r²SCAN run on monoclinic CoRuSb2 in P21/m finished: first-shell ⟨d⟩ at the Sb site = 2.703 angstrom
r²SCAN run on monoclinic HfTi2PdNi3Sb4 in Pm finished: first-shell ⟨d⟩ at the Sb site = 2.757 angstrom
GGA-PBEsol run on monoclinic Ba4AlInSn2Sb2 in Pm finished: first-shell ⟨d⟩ at the Sb site = 2.795 angstrom